First-principles data

Crystal, Symmetry, Functional, Result
Ga1 Hf4 N2 Zn1, "P-6m2, no. 187", PBEsol, "near-Fermi-level density of states (DOS, window half-width ≈ 0.2 eV) 0.307 states/eV per atom"
C4H12I4N2, P-1, HISS, effective mass of electrons 1.41 mₑ